Simulation summary

r2SCAN on HSE06 geometries run on rutile SnO2 in P42/mnm, Al on Sn's site, charge 0, spin 1/2, about C2v symmetry, nucleus: O with 1 Al at 2.12 Å and 2 Sn at 2.21 Å, with the most spin finished: quadrupolar coupling constant χ of oxygen-17 = -8.29 MHz, spin density integrated over the atom's Voronoi cell = 0.674 electrons
r2SCAN with a full core hole run on amorphous In-Ga-Zn oxide (In:Ga:Zn = 2:1:1), O atom (neighbours Zn at 1.93 Å (which has 4 O), In at 2.09 Å (4 O), In at 2.29 Å (5 O), Zn at 2.42 Å (5 O); 2.71 Å from the defect) at an O vacancy (charge +2; the missing O was bonded to 2 In and 1 Ga; nearest metals In at 2.2 Å, Ga at 2.7 Å, Zn at 2.7 Å, In at 2.7 Å and Zn at 3.0 Å) (remark: such values missed their lab check; a learned potential made the glass) finished: O K-edge NEXAFS onset shift referenced to the same atom without the defect = -1.05 eV, O K-edge XANES centroid shift (same atom, with defect minus without) = 0.03 eV